DFT-r2SCAN predicts that interstitial calcium in Ca₂SnO₄ (calcium orthostannate) [Pbam] (remark: with the framework broken) has an interstitial calcium binding energy of -1.19 eV.

DFT-r2SCAN gives a calcium interstitial in Mn₂Fe(CN)₆ (manganese ferrocyanide) [P3̄1m] (remark: with one Mn atom pushed out of its site, with the framework broken) an interstitial calcium binding energy of 1.14 eV.